PET-MAD-S 1.6 (machine-learned potential) gives LaTlInSbSe4 (space group P2/m) (remark: without LO-TO splitting) an ω$_{max}$(Γ) of 153 cm^-1.
MACE-MPA-0 (machine-learned potential) gives Ca1 Co1 La2 O6 (space group R-3, #148) (remark: without LO-TO splitting) an ω$_{max}$(Γ) of 503 cm^-1.